Calculations on Mo4CoGaSe8 in F-43m with r2SCAN meta-GGA yield a heat of formation of -0.53 eV atom⁻¹. Calculations on TaAu4 in I4/mmm with PET-MAD-S 1.6 (machine-learned potential) yield a heat of formation of -0.07 eV atom⁻¹. With DFT-LDA, we obtain for triclinic AuAlClBr3 in P1 (remark: doubtful: it includes the strain energy of another functional's geometry) a heat of formation of -0.99 eV atom⁻¹. With SOGGA11, we obtain for monoclinic IrRhAl6 in C2/m a heat of formation of -0.76 eV atom⁻¹. With r²SCAN+SOC, we obtain for monoclinic Pt5Ag6 in C2/m (remark: doubtful: it includes the strain energy of another functional's geometry) a heat of formation of -0.02 eV atom⁻¹. With r²SCAN+SOC, we obtain for orthorhombic AgAlSe2 in Pna2_1 (remark: doubtful: it includes the strain energy of another functional's geometry) a heat of formation of -0.74 eV atom⁻¹. Calculations on orthorhombic ZrTaCo2Ni2 in Imm2 with DFT (PBEsol) yield a heat of formation of -0.30 eV atom⁻¹. Calculations on monoclinic Cu4Al2InGaO8 in C2/m with SevenNet-l3i5 (machine-learned potential) yield a heat of formation of -1.61 eV atom⁻¹. Calculations on tetragonal In8Al in I4/mmm with DFT (PBEsol) yield a heat of formation of 0.05 eV atom⁻¹. With r²SCAN+SOC, we obtain for trigonal VTaNbC3 in P3m1 a heat of formation of -0.64 eV atom⁻¹. Calculations on tetragonal Ag3CuAl2 in P4mm with PET-OMAD-S (machine-learned potential) yield a heat of formation of -0.07 eV atom⁻¹. Calculations on orthorhombic Zr2TiSnO8 in Pmma with r2SCAN meta-GGA yield a heat of formation of -3.11 eV atom⁻¹. With DFT (PBEsol), we obtain for orthorhombic ScZnSn in Pnma a heat of formation of -0.49 eV atom⁻¹. Calculations on cubic MgCo in Fd-3m with DFT-LDA (remark: doubtful: it includes the strain energy of another functional's geometry) yield a heat of formation of -0.04 eV atom⁻¹. Calculations on hexagonal Ru5Pt in P-6m2 with PET-OMAD-S (machine-learned potential) yield a heat of formation of 0.02 eV atom⁻¹. With TM, we obtain for Nb8Rh in I4/mmm (remark: doubtful: it includes the strain energy of another functional's geometry) a heat of formation of -0.14 eV atom⁻¹. Calculations on tetragonal LuAu4 in I4/m with BEEF-vdW (remark: doubtful: it includes the strain energy of another functional's geometry) yield a heat of formation of -0.52 eV atom⁻¹. With PET-OMAD-S+D3(BJ) (machine-learned potential), we obtain for Y2CI2 in R-3m a heat of formation of -1.29 eV atom⁻¹. With r²SCAN+D3(BJ)-ATM, we obtain for tetragonal Cu2O in P4_32_12 a heat of formation of -0.33 eV atom⁻¹. As measured, Cu2O (Pn-3m) has a formation enthalpy of -0.591 eV/atom (298 K). With HSE06 hybrid DFT, we obtain for Hf2TiN2 in C2/m (remark: doubtful: it includes the strain energy of another functional's geometry) a heat of formation of -1.54 eV atom⁻¹. With HSE06 hybrid DFT, we obtain for tetragonal Cd4HgTe5 in I-4m2 a heat of formation of -0.53 eV atom⁻¹. With r2SCAN meta-GGA, we obtain for tetragonal Ga8N in I4/mmm (remark: doubtful: it includes the strain energy of another functional's geometry) a heat of formation of 0.25 eV atom⁻¹. Calculations on Li2Pb2S3 in C2/m with DFT-LDA (remark: doubtful: it relaxed to a cell whose proportions differ from the given one's by over 8%) yield a heat of formation of -0.99 eV atom⁻¹. Calculations on cubic LiAg3ZrSe4 in P-43m with HSE06 hybrid DFT yield a heat of formation of -0.84 eV atom⁻¹. With HSE06 hybrid DFT, we obtain for tetragonal Ta3W2Ru in P4/mmm (remark: doubtful: it includes the strain energy of another functional's geometry) a heat of formation of -0.31 eV atom⁻¹. Calculations on tetragonal Mg4HfZr3Ni8 in I4/mmm with PET-OMat-S (machine-learned potential) yield a heat of formation of -0.28 eV atom⁻¹. With DFT-LDA, we obtain for gamma-CuMoO4 in P-1 (remark: doubtful: it includes the strain energy of another functional's geometry) a heat of formation of -1.63 eV atom⁻¹. With MACE-MPA-0 (machine-learned potential), we obtain for monoclinic Al2In2AsSb3 in C2 a heat of formation of -0.18 eV atom⁻¹. Calculations on CsPbBr3 in Cmcm with DFT (PBEsol) yield a heat of formation of -1.42 eV atom⁻¹. Calculations on triclinic CrCoTe2Br2 in P-1 with r²SCAN+rVV10 (remark: doubtful: it includes the strain energy of another functional's geometry) yield a heat of formation of -0.59 eV atom⁻¹. Calculations on rhombohedral SiBiTe3 in R-3 with r²SCAN+D3(BJ) yield a heat of formation of -0.22 eV atom⁻¹. Calculations on monoclinic Ag2TeS3 in Cc with PET-MAD-S 1.6 (machine-learned potential) yield a heat of formation of -0.12 eV atom⁻¹.